Calculated properties

r²SCAN+rVV10 run on a-TiO2 (4.1 OH/nm²), reaction O-H* + TiCl4 → O-TiCl3* + HCl at a full inhibitor layer of bis(dimethylamino)dimethylsilane (bound by SiMe2(NMe2)2 + H* → SiC4H12N* + C2H7N; 2.0 per nm²), less one molecule per cell,, 1.46 nm² periodic slab model (remark: one patch of a glass that a learned potential made) finished: Bader charge of the reacting H atom at the transition state = 0.63 e, Bader charge of the reacting Ti atom at the transition state = 2.13 e, Bader charge of the reacting Cl atom at the transition state = -0.64 e
r²SCAN+rVV10 run on β-Si3N4 (0001) surface with NH2 and NH densities of 6.0 and 6.0 nm⁻², respectively, reaction N-H* + Ti(OiPr)4 → N-Ti(OiPr)3* + iPrOH (first ligand exchange), 1.50 nm² simulation cell finished: Bader charge of the reacting H atom at the transition state = 0.56 e, Bader charge of the reacting Ti atom at the transition state = 2.26 e, Bader charge of the reacting O atom at the transition state = -1.21 e
r²SCAN+rVV10 run on SiO2(101) surface (α-cristobalite) bearing 4.9 OH/nm² as single silanols, reaction O-H* + InMe3 → O-InMe2* + CH4 (first ligand exchange), 1.63 nm² simulation cell finished: Bader charge of the reacting H atom at the transition state = 0.54 e, Bader charge of the reacting In atom at the transition state = 1.40 e, Bader charge of the reacting C atom at the transition state = -0.47 e